formula, space group, system, functional, remark, "change in relaxed cleavage energy per germanium atom (energy of segregation from the crystal to the cleaved surface, negative means embrittlement) [eV]", relative shift of the relaxed separation work from the pure-crystal value [%]
Rh, Fm-3m, "decohesion at a (111) layer of germanium atoms substituting for rhodium, 4.0 Ge per nm² or 1 per 4 primitive cells of the plane, neutral cell, cut between atomic planes 2.19 Å apart", r2SCAN+rVV10 on r2SCAN geometries, the same calculation in r2SCAN missed its lab check, -0.86, -10.3